Simulation summary

DFT (r2SCAN) predicts that AuHfZn2 (F-43m) has a near-Fermi-level density of states (DOS, window half-width ≈ 0.2 eV) of 0.310 states/eV per atom, a Fermi velocity averaged over the Fermi surface of 7.541 10⁵ m/s, a direction-averaged ωp of 5.574 eV and a ρ0λ averaged over transport directions of 13.15 10⁻¹⁶ Ω m². DFT (r2SCAN) predicts that CdPt2Sc (I-4m2) has a near-Fermi-level density of states (DOS, window half-width ≈ 0.2 eV) of 0.335 states/eV per atom, a Fermi velocity averaged over the Fermi surface of 5.915 10⁵ m/s, a direction-averaged ωp of 4.644 eV, a ħω_p,ab of 4.798 eV, an ωp ∥ c of 4.322 eV and a ρ0λ averaged over transport directions of 15.59 10⁻¹⁶ Ω m².